Simulation summary

Cs3 F7 Mg2 (space group I4/mmm) by r2SCAN meta-GGA => net spin moment 0.00 μB per atom
Ge3 Zr1 (space group Cmcm) by r2SCAN meta-GGA => net spin moment 0.00 μB per atom
As4 S1 Sc5 (space group Immm) by r2SCAN meta-GGA => net spin moment 0.00 μB per atom
Nb5Al3 (space group I4/mcm) by r2SCAN meta-GGA => net spin moment 0.00 μB per atom
Al5 As3 S3 (space group Pmm2) by HSE06+D3 => net spin moment 0.00 μB per atom
I4 K6 O1 (space group R-3c) by r2SCAN meta-GGA => net spin moment 0.00 μB per atom
Ca1 Gd3 Li2 O12 Ru2 (space group P1) by r2SCAN meta-GGA (remark: the magnetic order is undecided) => net spin moment 0.00 μB per atom
BaCaAg (space group P21/c) by r2SCAN meta-GGA => net spin moment 0.00 μB per atom
Cu1 Rh1 Sr2 (space group R3m) by r2SCAN meta-GGA => net spin moment 0.00 μB per atom
Cs1 Dy1 Mo2 O8 (space group P2/c) by r2SCAN meta-GGA (remark: 4f moments left out) => net spin moment 0.00 μB per atom
DyMgPd (space group P-62m) by r2SCAN meta-GGA (remark: 4f moments left out) => net spin moment 0.00 μB per atom
Rh6 Sb4 Tl1 (space group P-6m2) by r2SCAN meta-GGA => net spin moment 0.00 μB per atom
Co1 Ge3 La3 (space group Imm2) by r2SCAN meta-GGA => net spin moment 0.04 μB per atom
Au2 Cd3 K1 (space group P6/mmm) by r2SCAN meta-GGA => net spin moment 0.00 μB per atom
NdIr3Si2 (space group Imma) by r2SCAN meta-GGA (remark: 4f moments left out) => net spin moment 0.00 μB per atom
Ca3PbSe4 (space group R-3m) by HSE06 hybrid DFT => net spin moment 0.00 μB per atom